1. a-InGaZnO$_4$, O atom (bonded to 3 In and 1 Zn; 3.13 Å from the defect) at an O vacancy (charge 0; the missing O was bonded to 2 In and 1 Zn; nearest metals In at 1.7 Å, In at 2.0 Å, Zn at 2.6 Å, Ga at 3.4 Å and Ga at 3.7 Å): HSE06 on r²SCAN geometries (remark: such values missed their lab check; a learned potential made the glass) quadrupole coupling C_Q of ¹⁷O -1.64 MHz